Within harmonic transition-state theory on r²SCAN+rVV10//rev-vdW-DF2, the reaction Ru(CH2CHCHCH2)(PhEt)* → Ru(CH2CHCHCH2)* + PhEt* on Ru(0001) (PhEt: ethylbenzene) (remark: the same calculation in rev-vdW-DF2 missed its lab check on barriers) is found to have a log10 of the forward rate constant in s⁻¹ (200 °C) of 12.0, a log10 of the forward rate constant in s⁻¹ (300 °C) of 12.2, a log10 of the forward rate constant in s⁻¹ (400 °C) of 12.3, a log10 of the backward rate constant in s⁻¹ (300 °C, per site at unit coverages) of 1.3 and a log10 of the reaction probability per collision from the gas (300 °C) of 0.0. Within harmonic transition-state theory on RPBE//rev-vdW-DF2, splitting of CH<sub>3</sub>OH* into CH<sub>3</sub>* and OH* on the (110) face of molybdenum with preadsorbed bromine at 6.2 × 10¹⁴ cm⁻² (1.12 nm² cell) (remark: a structure isn't fully relaxed) is found to have a log10 of the forward rate constant in s⁻¹ (200 °C) of -1.6, a log10 of the forward rate constant in s⁻¹ (300 °C) of 1.1, a log10 of the forward rate constant in s⁻¹ (400 °C) of 3.0, a log10 of the backward rate constant in s⁻¹ (300 °C, per site at unit coverages) of -9.0 and a log10 of the reaction probability per collision from the gas (300 °C, if the layer doesn't block it) of -15.8.